Simulation summary

GaO (Pbca), neutral gallium vacancy by r2SCAN with the RPA's correction => Ga vacancy formation energy with RPA correction 5.95 eV